crystal & space group & method & second-order elastic constant C$_{44}$ [GPa] & ν (Hill average) & speed of sound (longitudinal, polycrystalline) [km s⁻¹] & polycrystalline transverse sound velocity [km s⁻¹] & θ$_{D}$^el [K] \\
\hline
MoPt$_{2}$Au & P4/mmm & SevenNet-l3i5 (machine-learned potential) & 42.31 & 0.358 & 3.580 & 1.684 & 222.9 \\
ordered Mg$_{0.25}$Hg$_{0.5}$Zn$_{0.25}$Se & R3m & PBEsol & 13.73 & 0.362 & 3.405 & 1.585 & 178.3 \\